DFT results

Formula, Symmetry, Theory, Density of states within about 0.2 eV of the Fermi energy [states/eV per atom]
In2Ni2LaMg, P-3m1, PBEsol, 0.745